Task: estimate the hybrid DFT (HSE06) result for H interstitial near the amorphous SiO₂/amorphous InGaZnO₄ interface (3.5 Å inside a-InGaZnO₄ from interface 1, coordinated by 1 O (q = +1) or 1 Ga (q = -1)) (remark: one site in one model; shallow levels aren't counted).
Answer: q for E_VBM ≤ EF ≤ E_CBM in a-InGaZnO₄ 1 e